{"formula": "scandium vanadium iron silicide (ScVFe4Si4)", "sg": "Pmc2_1", "xc": "r²SCAN", "volume per atom [A^3/atom]": 12.6}